Computed values

Task: estimate the DFT-HSE06 result for scandium nitride [P6_3mc] (on the lattice of InN).
Answer: theoretical E_g^dir 4.170 eV
In the lab, unstrained ScN (rock-salt, Fm-3m) shows a smallest direct gap of 2.1 eV.

Q: What does GFN1-xTB (tight binding) give for InAlP2 [P-4m2] (-0.5% uniaxial strain along [001])?
A: The ΔE vs. the undeformed cell is 0.091 meV atom⁻¹ and the uniaxial stress σ (positive in tension) is -0.244 GPa.

Q: What does DFT-PBE give for Pd2GeBi [Cm] (-1% uniaxial strain along [100])?
A: The V/N is 19.4 Å3/atom.

Task: estimate the DFT (LDA) result for B4N3As [Pmm2] (on the lattice of B4N3P).
Answer: density of states within about 0.2 eV of the Fermi energy 0.058 states/eV per atom